Calculated properties

[HSE06] GePb2Si2C4Sn (P1), [001] axis strained uniaxially by +1%: mean atomic volume = 16.1 Å^3/atom
[HSE06] tungsten (W) (P6/mmm) (remark: without LO-TO splitting): maximum zone-center phonon frequency (no LO-TO splitting) = 157 cm⁻¹
[PBEsol] NaScSe2 (R3m): static dielectric constant ε0 = 17.4
[HISS] Li2ReCl6 (R-3): magnetic moment per atom = 0.33 μ_B/atom